Task: estimate the r²SCAN+rVV10 result for RbSr2TaO5 in Immm.
Answer: formation energy -3.1 eV atom⁻¹